Computed values

crystal, system, theory, remark, cation layer 1–2 spacing change vs. bulk (layer 1 at the positive polar face) [%], cation layer 2–3 spacing change vs. bulk (layer 1 at the positive polar face) [%], cation layer 3–4 spacing change vs. bulk (layer 1 at the positive polar face) [%], cation layer 4–5 spacing change vs. bulk (layer 1 at the positive polar face) [%], cation layer 5–6 spacing change vs. bulk (layer 1 at the positive polar face) [%], cation layer 6–7 spacing change vs. bulk (layer 1 at the positive polar face) [%]
a free-standing (101) film of 8 cation layers cut from polar orthorhombic (Pca21) ZrO2, "polar axis c, 1×2 cell, with 1 × (OH⁻ added on the positive face and H⁺ added on the negative face) per 74 Å² cell", r²SCAN+rVV10, not checked against measurements, -16.0, 7.0, -0.3, 0.5, -0.1, 5.9